## Pt₂AuAl (P4/mmm, #123), (101) face, Au-terminated, with Pt beneath
r²SCAN results
electron work function: 5.18 eV

## moganite (SiO₂) (C2/c, #15), S_O defect, site 8f at 0.11 0.16 0.93, in the growth that favours it most
r2SCAN with HSE06 band edges results
remark: further charges may be stable
energy of formation for net charge +1 with the electron chemical potential at the VBM: -0.84 eV
energy of formation for net charge 0 with the electron chemical potential at the VBM: 0.90 eV

## ordered Hg₀.₅Cd₀.₅Te (Cm, #8), (010) face, HgCdTe₂-terminated, with HgCdTe₂ beneath, from the bulk band edges
HSE results
ionization energy: 5.46 eV

## Zn₂MnTa₂O₈ (C2/c, #15), (110) face, terminated by Zn (out of ZnO), with O, O (out of ZnO) and Mn beneath
r2SCAN+U results
Zn surface-atom displacement along the outward normal, referenced to the slab center: -0.51 Å